Simulation summary

r2SCAN+rVV10 predicts that AlMe2(OiPr) adsorbed on bare bixbyite In2O3(111) (intact molecule, surface coverage 0.56 nm^-2) (remark: at best metastable, as a reacted form is lower in r2SCAN+rVV10) has a min. d(O–In), adsorbate O to surface In of 2.20 Å, a min. d(Al–O), adsorbate Al to surface O of 1.81 Å, a largest change in Al–O bond distance upon adsorption of 0.177 Å, a largest change in Al–C bond distance upon adsorption of 0.024 Å and a largest change in C–H bond distance upon adsorption of 0.011 Å.